DFT results

Task: estimate the PBEsol result for a (110) slab of iron rhodium (about 10 Å thick, with In for the outermost Fe).
Answer: density of states within about 0.2 eV of the Fermi level 0.719 states/eV per atom, spin polarisation near the Fermi level -41.17 % and largest spin moment on one atom 3.138 μB